According to PET-OMAD-S (machine-learned potential), Cu6Hf2ZrAs6 (space group P-31m) has a formation energy per atom of -0.43 eV per atom.
According to PBEsol, neutral Co on the Ga site (Co_Ga) (site 1 of 3) in MnCo3Ga2 (space group P-3m1) (36-atom cell, μi = μi(pure element)) has a formation enthalpy of 1.63 eV.
At the HSE06 level, neutral Mg on the Pd site (Mg_Pd) (next to 2 Mg, 8 Pd and 2 W) in MgWPd6 (space group P4/mmm) (cell size N_atoms = 32) shows a density of states within about 0.4 eV of the Fermi energy of 0.396 states/eV per atom.
According to PBEsol, Mg2SnSiN4 (space group P2221) has a low-frequency dielectric constant of 9.7.
According to PBEsol, Au substituting for Fe (Au_Fe) in Cs4FeO3 (space group P-1) (1 out of 4) has a net spin magnetization integrated over the cell of 11 μ_B and a highest spin magnetic moment among all atomic sites of 3.001 μ_B.
At the r2SCAN level, a film, in (010) orientation, of CaIr2B2 (thickness ≈ 9 Å, Gd substituted for the outermost Ca) shows a density of states within about 0.2 eV of the Fermi energy of 0.322 states/eV per atom, a spin polarization near EF of 0.59 % and a highest spin magnetic moment among all atomic sites of 7.070 μ_B.
According to LAK, Fe3AlN4 (space group R3m) has a density of states within about 0.4 eV of the Fermi energy of 0.352 states/eV per atom and a spin polarization near EF of -5.54 %.
At the mBEEF level, the (0001) surface of Ag3Te (space group P63/mmc) (4.7 Å film) shows an EA of 4.14 eV.